Calculated properties

- Pd6BBi2 (Fm-3m): PET-OMAD-S (machine-learned potential) mean atomic volume 16 Å3/atom
- PtBiSb (platinum bismuth antimonide) (P213), (001) facet, thickness t = 6.6 Å: DFT (PBEsol) ionization potential (IP) 4.4 eV
- MnRhNiGa (F-43m), (110) surface, 8.3 Å film: DFT (PBEsol) mean density of states in a window of roughly ±0.2 eV centred on EF 0.560 states/eV per atom, spin polarisation of the electronic states near the Fermi level 2.08 %, maximum spin magnetic moment on a single atom 3.801 Bohr magnetons
- Ba6Ca2Ru4O17Cl (C2/m): hybrid DFT (HSE06) mean density of states in a window of roughly ±0.4 eV centred on EF 0.432 states/eV per atom
- Cd3Hg2S3Se2 (C2), (100) facet, thickness t = 4.7 Å: hybrid DFT (HSE06) electron affinity χ 3.5 eV
- Mg2TaN3 (magnesium tantalum nitride) (C2/m): HISS+SOC calculated energy band gap 2.7 eV
- Ba3Pd4Zn4 (I-43m), (100) surface, 7.9 Å film: DFT (r2SCAN) vacuum work function 3.7 eV
- scandium monotelluride (ScTe) (P63/mmc), Se_Te (site 2 of 2), substitution level 1/16: r2SCAN+D3(BJ) ΔE_sub -0.7 eV
- In3Al2P3Sb2 (Cm), (010) facet, thickness t = 6.3 Å: DFT (PBEsol) ionization potential (IP) 5.2 eV
- Cs2Ag2TiS4 (cesium silver titanium sulfide) (P42/mcm), Sb_Ti, substitution level 1/4: DFT (r2SCAN) total spin magnetic moment of the cell 1 Bohr magnetons, maximum spin magnetic moment on a single atom 0.160 Bohr magnetons
- La-Pt-Zn compound LaPt2Zn4 (P42/mnm): hybrid DFT (HSE06) mean density of states in a window of roughly ±0.4 eV centred on EF 0.319 states/eV per atom
- NbW3Se5Te3 (P3m1), neutral V_Se (site 1 of 5), 36-atom supercell, elemental reference states: vdW-DF (remark: doubtful: it includes the strain energy of another functional's geometry) E_f 2.8 eV
- IrGe (Pnma), (100) surface, 11.1 Å film: DFT (PBEsol) (remark: doubtful) mean density of states in a window of roughly ±0.2 eV centred on EF 0.568 states/eV per atom
- Ti-Sn compound Ti5Sn, (100) slab, roughly 8 Å in thickness, outermost Ti sites occupied by Hf: hybrid DFT (HSE06) calculated energy band gap 0.0 eV
- W2FeB2 (tungsten iron boride) (P4/mbm), Al_B, substitution level 1/12: PET-OMat-S (machine-learned potential) ΔE_sub 2.8 eV
- Y6AuSe5 (yttrium gold selenide) (C2/m), (010) facet, thickness t = 18.2 Å: SOGGA mean density of states in a window of roughly ±0.2 eV centred on EF 0.431 states/eV per atom
- Co-Ni compound CoNi3 (Imm2), (100) facet, thickness t = 7.3 Å: DFT (PBEsol) calculated energy band gap 0.0 eV
- CdHg6SeTe6 (Imm2), neutral Se_Hg (site 3 of 3), 28-atom supercell, elemental reference states: DFT (PBEsol) E_f 1.4 eV
- TaNb2WS8 (R3m), neutral Ta-on-Nb antisite (site 2 of 2), 36-atom cell, from the pure elements: r2SCAN+D3(BJ) E_f 0.0 eV
- Hf3ZnP (Cmcm): DFT (PBEsol) E_f -0.6 eV/atom
- CaZnSi (calcium zinc silicide) (P63/mmc), Sn_Si, 25% Sn-doped: DFT (r2SCAN) mean density of states in a window of roughly ±0.4 eV centred on EF 0.265 states/eV per atom
- Mo2CrRuN4 (molybdenum chromium ruthenium nitride) (P-3m1): MACE-MPA-0 (machine-learned potential) E_f -0.2 eV/atom
- Zn5S2SeTe2 (Cm), (010) facet, thickness t = 4.0 Å: GAM (remark: doubtful: it includes the strain energy of another functional's geometry) E_surf 0.1 J m⁻²
- A15 Cr3Rh, Fe_Cr, substitution level 1/24: PBEsol+DMFT largest long-lived d-shell local moment in the paramagnetic state 0.824 Bohr magnetons, largest instantaneous d-shell moment m_inst 2.139 Bohr magnetons
- K3ScH5F (P1): DFT (PBEsol) E_f -0.8 eV/atom
- CsKAs2F8 (C2): B1WC photon energy at which the absorption coefficient reaches 10 μm⁻¹ 6.432 eV, reflectance at 589 nm 4.023 %, refractive index at a wavelength of 589 nm 1.502, extinction coefficient at 589 nm 0.000, refractive index at a wavelength of 193 nm 1.855, extinction coefficient at 193 nm 0.141
- Nb6CN2, (10-10) film, about 9 Å thick (on the ordered crystal's own axes), with Ta for the outermost Nb: optPBE-vdW mean density of states in a window of roughly ±0.2 eV centred on EF 0.696 states/eV per atom
- barium tellurate (BaTeO4) (P21/c), (001) facet, thickness t = 20.3 Å: hybrid DFT (HSE06) ionization potential (IP) 6.4 eV
- Fe-Co-Sn compound FeCoSn4 (I422), neutral V_Sn, simulation box of 24 atoms: BEEF-vdW mean density of states in a window of roughly ±0.4 eV centred on EF 0.748 states/eV per atom, spin polarisation of the electronic states near the Fermi level -36.28 %, maximum spin magnetic moment on a single atom 2.104 Bohr magnetons
- BeAg2SiTe4 (I-4): HLE17 hole conductivity effective mass (directional harmonic mean) 0.361 m_0, median energy of optical excitations 4.562 eV
- Nb2VO6 (niobium vanadium oxide) (P42/mnm), neutral Vac_O (site 2 of 2), simulation box of 36 atoms: DFT (r2SCAN) (remark: not the ground state) average nearest-neighbor outward relaxation at the defect site 0.321 Å, largest atomic shift in the host crystal 0.390 Å
- BaCa2Zn2Ga2 (R-3m), neutral O interstitial, 28-atom cell: DFT (PBEsol) largest atomic shift in the host crystal 1.061 Å